Simulation summary

perturbation theory (r²SCAN) gives SrCu₂SiTe₄ (I4̄2m) (temperature: 600, bands: hse06, carriers: electrons, doping: 19) an electronic dielectric constant supplied to AMSET of 8.9.

perturbation theory (r²SCAN) gives Sc₃Au₃Sb₄ (I4̄3d) (temperature: 600, bands: hse06, carriers: holes, doping: 19) an electronic dielectric constant supplied to AMSET of 27.8.

perturbation theory (r²SCAN) gives Ba₂ZnN₂ (I4/mmm) (temperature: 600, bands: hse06, carriers: electrons, doping: 19) an electronic dielectric constant supplied to AMSET of 6.4.

perturbation theory (r²SCAN) gives Bi2GaAsTe6 (R3) (temperature: 900, bands: hse06, carriers: holes, doping: 19) an electronic dielectric constant supplied to AMSET of 15.9.

perturbation theory (r²SCAN) gives AcAs (Fm3̄m) (temperature: 300, bands: hse06, carriers: holes, doping: 19) an electronic dielectric constant supplied to AMSET of 13.9.

perturbation theory (r²SCAN) predicts that SrZn₂Sb₂ (Pnma) (temperature: 300, bands: hse06, carriers: holes, doping: 19) has an electronic dielectric constant supplied to AMSET of 15.4.

perturbation theory (r²SCAN) gives marcasite-type osmium ditelluride (temperature: 300, bands: hse06, carriers: electrons, doping: 19) an electronic dielectric constant supplied to AMSET of 16.3.

perturbation theory (r²SCAN) predicts that Lu₂Sc₂C₃ (I2₁3) (temperature: 600, bands: hse06, carriers: holes, doping: 19) has an electronic dielectric constant supplied to AMSET of 14.9.